Computed values

When ordered Na$_{0.5}$Li$_{0.5}$InCl$_2$ in P1, No. 1 is calculated with HSE06, the calculated E$_g$^dir is 1.86 eV and the calculated E$_g$^SOC is 1.84 eV.
We ran HSE06 on Cr$_2$Li$_3$PuSe$_6$ in C2/m, No. 12 and found that its calculated E$_g$^dir is 1.51 eV.
We ran HSE06 on C16H12FNO2S in P-1 and found that its calculated E$_g$^dir is 4.19 eV and its calculated E$_g$^SOC is 4.17 eV.
When Ba$_3$O$_9$Sb$_2$Sr in P$\bar{1}$, No. 2 is calculated with HSE06, the calculated E$_g$^dir is 5.24 eV, the calculated E$_g$^SOC is 5.13 eV and the calculated SOC-corrected minimum direct gap is 5.24 eV.
When ordered Rb$_{0.5}$K$_{0.5}$ScS$_2$ in P$\bar{6}$m2, No. 187 is calculated with r2SCAN, the calculated E$_g$^dir is 2.90 eV.
When Co$_3$CuO$_{16}$P$_4$ in Pm, No. 6 is calculated with HSE06, the calculated E$_g$^dir is 1.71 eV.
When Cl$_3$KNi in P6$_3$/mmc, No. 194 is calculated with HSE06, the calculated E$_g$^dir is 4.41 eV.
When CaCuO2 in P21/m is calculated with r2SCAN, the calculated E$_g$^dir is 1.16 eV.
When CrCu$_3$O$_6$ in R$\bar{3}$, No. 148 is calculated with HSE06, the calculated E$_g$^dir is 0.79 eV.
When O$_3$W in P2$_1$2$_1$2$_1$, No. 19 is calculated with GW (G₀W₀@r²SCAN), the calculated E$_g$^dir is 3.31 eV, the quasiparticle renormalization factor Z at the VBM is 0.73, the quasi-particle pole strength at the conduction band bottom is 0.79, the calculated E$_g$^SOC is 3.23 eV and the calculated SOC-corrected minimum direct gap is 3.24 eV. In experiments on O3W (P21/c), the smallest direct gap is 3.5 eV (direct optical gap, photoelectrochemical). In experiments on O3W (phase not stated), the band gap is 2.6 eV (direct).
We ran HSE06 on CuO$_8$ScW$_2$ in P$\bar{1}$, No. 2 and found that its calculated E$_g$^dir is 2.28 eV, its calculated E$_g$^SOC is 2.08 eV and its calculated SOC-corrected minimum direct gap is 2.26 eV.
When C$_6$H$_5$NO$_4$S in P2$_1$/c, No. 14 is calculated with HSE06, the calculated E$_g$^dir is 3.33 eV and the calculated E$_g$^SOC is 3.33 eV.
We ran r2SCAN on cubic antiperovskite Ca$_3$NSb and found that its calculated E$_g$^dir is 0.74 eV and its calculated E$_g$^SOC is 0.64 eV.
When HoN$_6$Tm$_5$ in C2/m, No. 12 is calculated with HSE06 (remark: 4f levels left out), the calculated E$_g$^dir is 1.53 eV.
We ran r²SCAN+rVV10 on ordered Ba$_{0.5}$Ca$_{0.5}$Te in R$\bar{3}$m, No. 166 and found that its calculated E$_g$^dir is 2.49 eV and its calculated E$_g$^SOC is 1.52 eV.
We ran HSE06 on AsSe$_2$Te in P1, No. 1 and found that its calculated E$_g$^dir is 1.66 eV, its calculated E$_g$^SOC is 1.36 eV and its calculated SOC-corrected minimum direct gap is 1.62 eV.